Within r2SCAN meta-GGA, Ta3Co2Ga3 [P-62m] is found to have a cell volume per atom of 14.9 Å³/atom.

Within r2SCAN meta-GGA, CaI2 [Pnma] is found to have a B0 of 13 GPa.

TiAlLaO₅ [#15] was studied in r2SCAN meta-GGA, where its calculated band gap equals 3.90 eV.

C₁₀H₁₆N₂O₈Pd [#1] (under 0.5 GPa pressure) was studied in rVV10 (remark: doubtful), where its orientationally averaged effective hole mass (harmonic average) equals 9.289 m₀.

Within PBEsol+DMFT, AuFeY₂ [#123] (+1.5% isotropic strain within the (001) plane) is found to have a max. long-lived d moment (PM state) of 1.036 Bohr magnetons, a largest instantaneous d-shell moment m_inst of 1.976 Bohr magnetons and an effective mass enhancement of 1.859.

Within PET-MAD-S 1.6 (machine-learned potential), Ag₅Sc [#12] is found to have a cell volume per atom of 17.9 Å³/atom.

Within r2SCAN meta-GGA, Co₅Cr [#65] (fixed CrRh₅ cell) is found to have a magnetic moment per atom of 2.12 μB/atom.

Within HSE06 hybrid DFT, HfPdCu [I4mm] (-1.5% biaxial strain in the (110) plane, other dimensions held) is found to have a calculated band gap of 0.00 eV.

Within HSE06 hybrid DFT, Be₂SSe [#122] (-1% isotropic strain within the (100) plane) is found to have a c of 9.887 Å, a crystal density of 3.481 g/cm3, a mean nearest-neighbour distance of 2.129 Å, a shortest S–neighbor distance in the first coordination shell of 2.102 Å, a longest S–neighbour distance in the first coordination sphere of 2.104 Å and an out-of-plane strain normal to (100) of 0.760 %.

Within rev-vdW-DF2, Sc₂Si₃Ge [#6] is found to have a calculated band gap of 0.00 eV.

SbTiO₃ [#160] was studied in vdW-DF-cx, where its N(E) within ~0.2 eV of EF equals 0.701 states/eV per atom, its spin polarization near the Fermi level equals 98.24 % and its highest spin magnetic moment among all atomic sites equals 0.857 Bohr magnetons.

NbAlLu₂O₇ [#8] was studied in SCAN (remark: doubtful: it includes the strain energy of another functional's geometry), where its heat of formation equals -3.50 eV per atom.

Within MACE-MPA-0 (machine-learned potential), Zn₃Pd₅ [#65] is found to have a modulus of rigidity (Hill average) of 48.58 GPa, a Young's modulus (Voigt–Reuss–Hill average) of 130.3 GPa, a Poisson's ratio (Voigt–Reuss–Hill average) of 0.341, an aggregate compressional wave velocity VP of 4.441 km/s, an isotropic aggregate VS of 2.183 km/s and an elastic Debye temperature θD of 297.1 K.

Within PET-OMat-S+D3(BJ) (machine-learned potential), CdHg₄Se₄Te [#44] is found to have a cell volume per atom of 30.5 Å³/atom.

Within DFT-LDA, Sn₂Cu₂Y [#129] ((001) in-plane biaxial strain of +2%, no out-of-plane cell relaxation) is found to have a calculated band gap of 0.00 eV.

WSn2 [Fddd] was studied in HSE06 hybrid DFT, where its cell volume per atom equals 20.6 Å³/atom.

BaIr2Tl5 [Immm] was studied in vdW-DF2, where its N(E) within ~0.2 eV of EF equals 0.497 states/eV per atom.

GaLiRb₂F₆ [#225] (fixed K₂LiGaF₆ cell) was studied in DFT (PBEsol), where its B0 equals 71 GPa.

Within PBEsol+DMFT, NiCoFe₂ [#139] is found to have a max. long-lived d moment (PM state) of 1.851 Bohr magnetons and a largest instantaneous d-shell moment m_inst of 2.392 Bohr magnetons.

CrMo₂Zr₂C₅ [#160] (-1% uniaxial strain parallel to [0001]) was studied in HSE06 hybrid DFT, where its magnetic moment per atom equals 0.20 μB/atom.

CsDySe₂ [#166] was studied in HSE06 hybrid DFT (remark: doubtful: the run may have ended in a false, metastable or unconverged electronic or spin state), where its calculated band gap equals 0.00 eV.

Within HSE06 hybrid DFT, NbYSe₄ [#88] (under 4 GPa pressure) is found to have a cell volume per atom of 24.7 Å³/atom.

Al₇Cu₆Ni [#10] was studied in r2SCAN meta-GGA (remark: doubtful), where its N(E) within ~0.4 eV of EF equals 0.212 states/eV per atom.

Within SCAN+rVV10, PtWSe4 [C2/m] is found to have a N(E) within ~0.2 eV of EF of 0.495 states/eV per atom.